ωB97X-D3(BJ) run on homogeneous gas reaction of MoO2F2 with CO yielding MoOF2 and CO2 by transfer of an oxygen atom finished: change in entropy from reactants to products at 298 K and 1 bar = 16.6 J/(mol K), ZPE contribution to the enthalpy of reaction = 5.0 kJ mol⁻¹